We ran HSE06 ΔSCF on r2SCAN+rVV10 geometries on a C atom (in C2H5F4W; bonded to 3 H and C) of the adsorbed product of the step O-WF5* + BEt3 → O-WEtF4* + BEt2F (earlier: WF6 binds at O-H and loses F as HF) on silanol-terminated SiO<sub>2</sub> (α-cristobalite, (101) face) with 4.9 single ≡Si–OH sites per nm² (coverage = 0.61/nm2) (remark: its lab check passed, but had no case like this; the product may have lower forms) and found that its C 1s XPS peak position on a binding-energy scale zeroed at the adsorbate-free surface's vacuum level and calibrated with one measured line is 290.26 eV.
When a C atom (bonded to 3 H and C; one of 3 alike) of intact adsorbed (2,4-dimethylpentadienyl)(ethylcyclopentadienyl)ruthenium on Ru(0001), with a quarter layer of O in hcp hollows (2×2) (coverage 0.99 per nm²) is calculated with PBEsol ΔSCF on r2SCAN+rVV10 geometries (remark: its lab check passed, but had no case like this; the hole is probably overscreened in this small cell), the C 1s binding energy (referenced to the Fermi level, calibrated to one measured line) is 284.79 eV.